According to ωB97M-V//r2SCAN+rVV10, the reaction [CHO2]* + Ru(tmm)(CO)3 → [CHO2]Ru(tmm)(CO)2* + CO (Ru(tmm)(CO)3 = tricarbonyl(trimethylenemethane)ruthenium) at a full inhibitor layer of HCOOH (bound by HCOOH + OH* → CHO2* + H2O; 1.4 per nm²) on methylated a-SiO₂ slab modeling SiOCH, bearing 2.8 Si-CH₃ groups and 1.4 OH groups per nm² (1.45 nm² cell) (remark: not checked against measurements; an unconfirmed saddle; one patch of a glass that a learned potential made; the slab may have a lower form) has a transition-state energy relative to the separated reactants of 1.36 eV and an energy barrier with respect to the adsorbed state of 1.92 eV.